First-principles data

According to DFT-r2SCAN, kotoite-type Ni3B2O6 has a bulk modulus of 170 GPa.

At the r2SCAN+rVV10 level, AuCuTe2Se2 [#11] shows a net magnetic moment of 0.00 μB per atom.